DFT results

crystal, symmetry, case, method, remark, principal ¹⁷O hyperfine value (smallest in size) [MHz], principal ¹⁷O hyperfine value (middle in size) [MHz], principal ¹⁷O hyperfine value (largest in size) [MHz], core-polarization part of the isotropic ¹⁷O hyperfine coupling [MHz]
InGaZnO4, P2/m, "Li on Zn's site next to Zn on Ga's site, Ga and Zn ordered in rows, charge -1, spin 1/2, about C1 symmetry, nucleus: O with 1 Li at 1.95 Å and 2 Zn at 1.97 to 2.01 Å, with the most spin", HSE06, -, 79.5, 81.3, -308, 111
monoclinic hafnium oxide, "P2₁/c, monoclinic", "vacancy–Ba defect pair (Vac_O–Ba_Hf), charge -3, spin 1/2, on the O site with 3 Hf at a mean 2.08 Å, about C1 symmetry, nucleus: O with 3 Hf at 2.06 to 2.11 Å, 3.69 Å from the atom with the most spin", HSE06, -, -20.0, -20.5, -32.9, 2.85
rutile titanium dioxide, "P4₂/mnm, tetragonal", "Ti-site Cr, charge +1, spin 1/2, about C1 symmetry, nucleus: O with 1 Cr at 1.84 Å and 2 Ti at 2.00 to 2.07 Å, 1.84 Å from the atom with the most spin", HSE06, -, 7.63, -12.7, 18.8, -2.05
low quartz (silica), -, "Li–Ge defect pair (Liᵢ–Ge_Si), charge 0, spin 1/2, about C1 symmetry, nucleus: O with 1 Si at 1.60 Å and 1 Ge at 1.78 Å, 1.78 Å from the atom with the most spin", HSE06, this charge is never the stable one, -58.2, -58.6, -92.5, 7.95
ordered Hf₀.₅Zr₀.₅O₂, "Pc, monoclinic", "Sc–C defect pair (Sc_Hf–C_O), polar orthorhombic phase, Hf and Zr in alternate (001) planes, charge +2, spin 1/2, on the O site with 1 Hf and 2 Zr at a mean 2.11 Å, about C1 symmetry, nucleus: O with 1 C at 1.36 Å, 1 Sc at 2.17 Å, 1 Hf at 2.21 Å and 1 Zr at 2.60 Å, 1.36 Å from the atom with the most spin", HSE06, -, 5.13, 7.14, -52.5, 15.1
monoclinic zirconia, "P2₁/c, monoclinic", "O–Cl defect pair (Oᵢ–Cl_O), charge -2, spin 1/2, on the O site with 3 Zr at a mean 2.09 Å, about C1 symmetry, nucleus: O with 4 Zr at 2.12 to 2.28 Å, 2.12 Å from the atom with the most spin", HSE06, -, 6.27, 8.60, -11.4, 2.96
α-Al2O3, R-3c, "La on Al's site next to interstitial O, charge +1, spin 1/2, about C1 symmetry, nucleus: O with 4 Al at 1.82 to 1.99 Å, 2.96 Å from the atom with the most spin", HSE06, -, -0.65, -0.76, -6.73, 1.35
cubic yttrium oxide, "Ia3̄, cubic", "Y-site Al, charge +2, spin 1, on the Y site with 6 O at a mean 2.28 Å, about C2 symmetry, nucleus: O with 3 Y at 2.24 to 2.34 Å, with the most spin, mean of 2 alike", HSE06, -, 39.1, 39.8, -142, 51.5
B4 zinc oxide, -, "Li–Cu defect pair (Liᵢ–Cu_Zn), charge +1, spin 1/2, about C1 symmetry, nucleus: O with 1 Cu at 1.89 Å and 3 Zn at 1.98 to 2.04 Å, 1.89 Å from the atom with the most spin", HSE06, -, -10.5, -10.9, -50.3, 10.4
rock-salt magnesium oxide, -, "N–Li defect pair (N_O–Li_Mg), charge +1, spin 1/2, about C1 symmetry, nucleus: O with 5 Mg at 2.02 to 2.07 Å and 1 Li at 2.22 Å, 2.74 Å from the atom with the most spin", HSE06, this charge is never the stable one, 0.82, 0.92, -8.90, 2.44
alpha-quartz GeO2, P3121, "F on O's site next to a vacancy of Ge, charge 0, spin 1/2, about C1 symmetry, nucleus: O with 2 Ge at 1.74 to 1.75 Å, 2.88 Å from the atom with the most spin", HSE06, -, -7.05, -7.08, -14.9, 1.73
HfSiO4, I41/amd, "Ti on Hf's site, charge -1, spin 1/2, about D2d symmetry, nucleus: O with 1 Si at 1.61 Å, 1 Ti at 2.12 Å and 1 Hf at 2.20 Å, 2.12 Å from the atom with the most spin, mean of 4 alike", HSE06, -, 2.03, 6.62, 7.55, 0.62